Calculated properties

Within r²SCAN ΔSCF, an In atom (neighbours O at 2.06, 2.12, 2.13 and 2.19 Å; H at 1.86 Å; nearest metal In at 3.16 Å; 1.86 Å from the defect) at interstitial H (charge -1; as H on metal; nearest metals In at 1.9 Å, In at 2.2 Å, Ga at 2.6 Å, Ga at 2.6 Å and Zn at 2.8 Å) in amorphous InGaZnO4 (remark: not checked against measurements; a learned potential made the glass; usually not the lowest form at this charge; without the cell's charged background, about 0.2 eV higher per unit of positive charge) is found to have a ΔBE(In 3d) relative to the In mean in the defect-free film of -0.27 eV.